DFT results

compound; symmetry; case; functional; result
orthorhombic MnPt4CoNi3; Imm2; biaxially strained by +3% in the (001) plane; DFT-HSE06; calculated band gap 0.00 eV
monoclinic Mg2Zn4SSe5; Cm; -; DFT-HSE06; "mass per unit volume 4.331 g cm⁻³; mean NN distance 2.447 Å; cell parameter a 13.45 Å; length of lattice vector b 4.051 Å; cell parameter along the c axis 11.48 Å; conventional unit cell angle β 115.4 °"